First-principles data

With r²SCAN+rVV10, we obtain for initially bare MgO(100) with 11.4 O per 100 Å² replaced by S (1.41 nm² cell) (remark: a rebuilt layer, which a real surface needn't reach; the slab may be too thin) a ΔE_vac vs. the unmodified surface (referenced to the potential deep in the slab) of 2.35 eV. With r²SCAN, we obtain for the O-Zr pair (O_i–Zr_Si) in alpha-quartz silicon(IV) oxide (in its lowest form at each charge) (remark: the supercell may bias an open shell's anisotropy; not checked against measurements) a lowest eigenvalue of the elastic dipole tensor in charge state -1, with the Fermi level at the VBM (positive for lattice expansion) of 2.4 eV, a middle of the three eigenvalues of the elastic dipole P, charge state q = -1, Fermi level pinned at the VBM, P > 0 for expansion of 8.6 eV and a most positive principal value of the elastic dipole tensor for charge state -1, Fermi level pinned at the VBM (positive for an expansive defect) of 12.3 eV. With rev-vdW-DF2, we obtain for Ir(acac)3(ads) on Ir(211) at a precoverage of 4.4 Al nm⁻² (1.82 nm² cell, acac: acetylacetonate) (remark: this method missed its lab check on clean surfaces) an E_ad (negative = bound) of -2.97 eV and a coverage-induced change in adsorption energy from the clean surface (positive if weaker) of 0.26 eV. With ωB97X-D3(BJ), we obtain for the gas-phase oxidative addition of HI to Pt(PF3)3 to form PtHI(PF3)3 (remark: the path may end in a higher isomer of the product) a Pt Hirshfeld charge (product) of 0.09 e. Calculations on a C atom (in C9H15Pt; bonded to 3 H and Pt; 5.1 Å above the adsorbate-free surface's top heavy atom) of the adsorbed product of the step Pt(MeCp)Me3 → C9H15Pt* + H* (Pt(MeCp)Me3 dissociates at a C-H bond of the ring's methyl) on p(2×2)-O/Pt(111) (0.25 ML, fcc hollow) (coverage 0.94 per nm²) with RPBE ΔSCF on r²SCAN+rVV10 geometries (remark: not checked against measurements; the program warned about the relaxation's electronic state; the product may have lower forms; a charge-transfer final state, so the main line may lie higher) yield a C 1s XPS chemical shift vs. C bonded to 3 H and Pt in gas-phase (MeCp)PtMe3 (adsorbate-free surface work function added) of 0.17 eV. Calculations on a Ga vacancy near the interface of SiO2 on the polar faces of Al0.25Ga0.75N (5.8 Å into the Al0.25Ga0.75N from interface 1, the metal face, (0001), of Al0.25Ga0.75N against SiO2, at a site bonded to 4 N, Fermi level at the VBM of Al0.25Ga0.75N, against α-Ga) with r²SCAN (remark: one site in one model; a broken-symmetry spin state; not checked against measurements) yield a ΔH_f (q = +1) of 7.13 eV. Calculations on an O atom (bonded to 2 In and 2 Ga; to 2 In and 1 Ga without the defect; 3.46 Å from the defect) at interstitial H (charge -1; as a hydroxyl; nearest metals Ga at 2.5 Å, In at 2.7 Å, Ga at 2.7 Å, In at 2.9 Å and Ga at 3.1 Å) in amorphous In-Ga-Zn-O (In:Ga:Zn = 3:1:1) with r²SCAN (remark: not checked against measurements; a learned potential made the glass; it may ionize in a larger cell; metals trap two of the electrons, and in HSE06 such forms are almost never as stable as charge +1; includes a lasting rearrangement of the glass; without the cell's charged background, about 0.2 eV higher per unit of positive charge; with the core hole its sign may differ) yield a ΔE_B(O 1s, initial state) with respect to the pristine-film O average of 0.10 eV and a defect-induced initial-state shift in the O 1s binding energy of the same atom of 0.44 eV. With r²SCAN+rVV10, we obtain for a neutral Sn atom on Al's site in clean AlN(11-20) (1.07 nm² cell) (remark: the reference has a trapped carrier, so it depends on that one's depth) a mean length of the Sn atom's bonds to the host (in the top atomic layer) of 2.10 Å, a mean length of the Sn atom's bonds to the host (in the second atomic layer) of 2.06 Å, a mean length of the Sn atom's bonds to the host (in the third atomic layer) of 2.05 Å, a mean length of the Sn atom's bonds to the host (in the fourth atomic layer) of 2.04 Å and a mean length of the Sn atom's bonds to the host (in the fifth atomic layer) of 2.04 Å. With LAK on r²SCAN geometries, we obtain for a Zn atom (bonded to 5 O at 1.94 to 2.23 Å) in amorphous In-Zn mixed oxide with a molar In-to-Zn ratio of 1:1 (defect-free, quenched sample 6) (remark: such values missed their lab check; a learned potential made the glass) a QCC C_Q for Zn-67 of -17.8 MHz. Calculations on an O atom (bonded to 4 In; 2.93 Å from the defect) at two interstitial H from a split H2 (charge 0; as one H on metal and a hydroxyl; the metals nearest to either H are In at 1.8 Å, Ga at 2.3 Å, In at 2.7 Å, In at 2.7 Å and In at 2.8 Å) in amorphous In-Ga mixed oxide with a molar In-to-Ga ratio of 1:1 with HSE06 on r²SCAN geometries (remark: such values missed their lab check; a learned potential made the glass; the sign means little, as η is near 1) yield a ¹⁷O quadrupole coupling constant (C_Q) of -1.79 MHz. Calculations on the 4H polytype of SiC (P6₃mc) in which antimony occupies 0.781% of the carbon sites (3.8×10²⁰ dopants per cm³) (periodic array of neutral dopants, site beside 4 Si (hexagonal), at the undoped r2SCAN lattice, site symmetry 3m, no spin-orbit coupling) with TASK on r²SCAN geometries (remark: not checked against measurements; another form is close in energy, and other methods may prefer it; one dopant per cell can't show mixed charge states) yield a no. of mobile electrons per dopant atom of 1. Calculations on an N vacancy near the interface of HfO2 on GaN(0001) (3.5 Å into the GaN from interface 2, the N face, (000-1), of GaN against HfO2, at a site bonded to 4 Ga) with HSE (remark: one site in one model; a metastable level; this method missed its lab check; includes rebonding) yield a vertical charge transition level above the GaN VBM (charge +3 → +2) of 1.89 eV, an ionic relaxation energy in charge state +2 after a vertical transition from charge state +3 of 1.04 eV, a vertical charge transition level above the GaN VBM (charge +2 → +3) of -0.12 eV, an ionic relaxation energy in charge state +3 after a vertical transition from charge state +2 of 0.98 eV and a configuration coordinate displacement ΔQ for the +3/+2 transition of 4.0 amu^½ Å. With r²SCAN, we obtain for B at a vacancy trap site in V (vanadium metal) in Im-3m (B next to 14 V, including the vacancy's formation, B taken from B2H6 with release of H2) (remark: not checked against measurements; run without spin, though r2SCAN would give the crystal moments) a heat of solution without zero-point correction of 0.45 eV and an E_sol (with ZPE) of 0.06 eV. With r²SCAN on PBEsol geometries, we obtain for amorphous Ru36W24C40 (melt-quenched) (remark: some light atoms bonded to each other; not fully relaxed; a learned potential made the glass) a Ru share of the Fermi-level PDOS (approx.) of 63 %, a W share of the Fermi-level PDOS (approx.) of 30 % and a C share of the Fermi-level PDOS (approx.) of 7 %. With DD-r²SCAN, we obtain for an As-vacancy complex (v_Ge–As_Ge) in diamond-cubic germanium in Fd-3m (in its lowest form at each charge) a relaxation volume of the defect with charge -2, electron chemical potential at the VBM of -16.0 Å^3, a V_rel (q = -2, E_F = CBM) of -31.5 Å^3, a minimum dE_f/dε over defect orientations for biaxial tensile strain in the (001) plane, q = -2, E_F at the VBM of 75 meV/%, a largest (most positive) strain derivative of the formation energy among defect orientations, (001) biaxial tension, charge state -2, Fermi level at the valence band maximum of 138 meV/%, a rate of change of the formation energy with uniaxial-stress tensile strain along [110], q = -2, Fermi energy at the valence band edge, lowest value over orientations of 15 meV/% and a maximum strain derivative of the defect formation energy over orientations, uniaxial tension along [110], charge state -2, Fermi level at the VBM of 120 meV/%. With LAK on r²SCAN geometries, we obtain for Zn2SnO4 (P4122) with Ti on 6.25% of the Zn sites (1.5×10²¹ cm⁻³) (periodic array of neutral dopants, site beside 6 O, at the undoped r2SCAN lattice, site symmetry 2, no spin-orbit coupling) (remark: the same calculation in HSE06 missed its lab check) an increase in the optical gap ΔE_g,opt (undoped host, rigid bands, equal electron density) of 1.357 eV, a Drude effective mass of the dopant-free host with as many conduction electrons, modelled with rigid bands of 0.466 mₑ and an unscreened Drude plasma frequency of the pure host with equivalent rigid-band electron doping of 2.14 eV. Calculations on solid Tb(thd)3(C7H10N2) (C7H10N2 has SMILES CN(C)c1ccncc1) (molecular crystal, space group P21, 2 formula units per primitive cell) with r²SCAN+rVV10//rev-vdW-DF2 (remark: the same calculation in rev-vdW-DF2 missed its lab check on differences between like compounds) yield an energy of sublimation in the static-lattice approximation of 222.8 kJ mol⁻¹ and a sublimation enthalpy at 298 K, estimated as the static lattice energy magnitude minus 2RT of 217.9 kJ mol⁻¹. Calculations on a free-standing 1.69 nm diameter [100] nanowire of RhSi in P213 (82 atoms per repeat, as Rh41Si41) with r²SCAN (remark: partly reconstructed from the ideal cut) yield a g(E_F), electronic density of states per atom at the Fermi level of 0.324 states/(eV atom). With HSE06 on r²SCAN geometries, we obtain for an In atom (neighbours O at 2.10, 2.13, 2.14, 2.14 and 2.15 Å; nearest metal Zn at 3.07 Å; 4.04 Å from the defect) at an O vacancy with one H 2.6 Å away (charge 0; as H on metal; the missing O was bonded to 3 In and 1 Zn; the metals nearest to the vacant site are In at 1.8 Å, Zn at 1.9 Å, In at 2.2 Å, In at 2.7 Å and In at 3.4 Å) in amorphous In-Zn mixed oxide with a molar In-to-Zn ratio of 2:1 (remark: a learned potential made the glass; the structure isn't a minimum in HSE06; it may ionize in a larger cell; this form is never the stable one in HSE06) a s-like net spin within the atom's PAW radius of 0.003 electrons, a p-orbital spin population in the atom's PAW sphere of 0.000 electrons and a n_d↑ − n_d↓ in the atom's PAW sphere of 0.001 electrons. Calculations on a single Ta adatom on free-standing pristine monolayer 1H-MoS2 under 6% biaxial tensile strain with HSE06+rVV10 on r²SCAN+rVV10 geometries (remark: not checked against measurements; the top is a crossing of two electronic states; a trap on the path costs more to leave) yield a ΔE‡ for passage through the sheet, relative to the landing site of 0.84 eV. With PBEsol ΔSCF on r²SCAN+rVV10 geometries, we obtain for a surface N atom (bonded to H and 3 Ti, and to B of the adsorbate; donating 2 H bonds to N; 0.2 Å above the adsorbate-free surface's top heavy atom) beside intact adsorbed BF3 on fully NH-covered TiN(111), with NH on the N sites that continue the bulk lattice (coverage 1.08 per nm²) (remark: its lab check passed, but had no case like this; an idealized termination) a N 1s BE (vs. E_F, one-point calibration to experiment) of 397.28 eV and an E_B(N 1s) − E_B(substrate N 1s) of -0.15 eV. Calculations on an O atom (bonded to 2 In and 1 Zn at 1.93 to 2.13 Å) in amorphous In-Zn mixed oxide with a molar In-to-Zn ratio of 5:1 (defect-free, quenched sample 5) with LAK on r²SCAN geometries (remark: such values missed their lab check; a learned potential made the glass) yield a ¹⁷O quadrupole coupling constant (C_Q) of 4.71 MHz. With r²SCAN, we obtain for NiAl3 (nickel trialuminide) in Pnma (cementite-type structure, axes c < a < b, in tension along [001], other stresses relaxed) an E (small strain) of 158 GPa. With r²SCAN+rVV10, we obtain for a surface Ta atom (bonded to 10 Ta, and to Si of the adsorbate; level with the adsorbate-free surface's top heavy atom) beside reacted SiH3(NiPr2) (split into C6H14NSi (on Ta) and 3 × H (on Ta)) on bare Ta(110) slab (coverage 0.81 per nm²) (remark: other products may be lower) a minimum bond distance r_min(Ta–Ta) of 2.73 angstrom, a largest bonded Ta–Ta distance of 3.60 angstrom and an interatomic distance of the Ta-Si bond (substrate to adsorbate) of 2.53 angstrom. Calculations on an O atom (neighbours Ga at 1.89 Å (which has 4 O), Ga at 1.91 Å (4 O), Ga at 1.98 Å (4 O); 1.68 Å from the defect) at an O vacancy (charge +2; the missing O was bonded to 1 In and 2 Ga; nearest metals Ga at 1.6 Å, Ga at 2.1 Å, In at 2.3 Å, In at 3.3 Å and Zn at 3.6 Å) in a-InGaZnO4 cooled at a rate of 270 × 10¹² K/s (1 eV broadening, energy scale calibrated to ZnO's measured peak) with r²SCAN with half a core hole (remark: not checked against measurements; a learned potential made the glass; includes a lasting rearrangement of the glass) yield an absolute height of the 1st of 2 peaks in the oxygen K-edge absorption spectrum of 1.40 Mb and an O K-edge absorption cross section at the 2nd of 2 peaks of 0.58 Mb. Calculations on an ordered monolayer of the phosphonic acid C12H27O3P (R-PO(OH)2 → RPO3H* + H*, R = dodecyl, H* on a surface anion) on uncoated wurtzite-phase ZnO (10-10) (2.98 molecules per nm², 1 per cell) with optB88-vdW on rev-vdW-DF2 geometries (remark: this kind of calculation missed its lab check; such changes were mostly too negative) yield a work function change upon coating (vacuum level shift, no band bending) of -0.61 eV. With rev-vdW-DF2, we obtain for adsorbed AlH(CH3) on Al3Sc(111) (mixed Al/Sc termination, Br precoverage 8.6 nm⁻²) (1.16 nm² cell) (remark: an adsorbed state may be short-lived) a net QTAIM charge on the adsorbate of 0.34 e, an adsorption-induced work function shift Δφ of -0.12 eV and an ω_max of the adsorbate (harmonic) of 3043 1/cm. Calculations on the band of the twist of BH2 bonded to C and Si (one mode per cell) at the reacting site after the step BH3(g) → BH2* + H* (at the two atoms of one dimer (bare Si and bare C)) on bare Si(001) slab with the (2×1) reconstruction (2.4 nm² cell) with rev-vdW-DF2 (remark: the product may have lower forms) yield a band position (harmonic approximation) of 420 1/cm. With HSE06 on r²SCAN geometries, we obtain for an O atom (bonded to 2 Ga and 1 Zn; 2.63 Å from the defect) at an O vacancy holding two H (charge 0; as two H on metals; the missing O was bonded to 3 Ga; nearest metals Ga at 1.7 Å, Ga at 1.9 Å, Ga at 2.1 Å, Zn at 2.9 Å and Ga at 3.0 Å) in amorphous Ga-Zn oxide (Ga:Zn = 5:1) (remark: such values missed their lab check; a learned potential made the glass) a ¹⁷O quadrupole coupling constant (C_Q) of 5.76 MHz. Calculations on a Br atom occupying a F lattice site (Br_F) in trigonal yttrium oxide fluoride with HSE (remark: the carriers may be the host's own; a charge may not be stable; the host's gap may be too narrow) yield a (+2/0) thermodynamic transition level above the valence band edge of 1.06 eV and a (+2/0) thermodynamic transition level below the conduction band edge of 5.58 eV. Calculations on the Si-C pair (Si_Zr–C_O) in monoclinic zirconium(IV) oxide (in its lowest form at each charge) with DD-r²SCAN (remark: not checked against measurements) yield a lowest eigenvalue of the elastic dipole tensor in charge state +2, with the Fermi level at the VBM (positive for lattice expansion) of -9.9 eV, a middle of the three eigenvalues of the elastic dipole P, charge state q = +2, Fermi level pinned at the VBM, P > 0 for expansion of -4.7 eV and a most positive principal value of the elastic dipole tensor for charge state +2, Fermi level pinned at the VBM (positive for an expansive defect) of 3.4 eV. With harmonic transition-state theory on RPBE//rev-vdW-DF2, we obtain for the surface reaction HCOOH* → HCOO* + H* on the (211) face of rhodium at an initial methylcyclopentadienyl (MeCp) coverage of 1.7 nm⁻² (1.78 nm² cell) (remark: the layer has a lower arrangement that the search missed; any barrier to entering the layer is left out) a log10 of the reactive sticking probability at 300 °C, assuming no blocking by the layer of -1.9.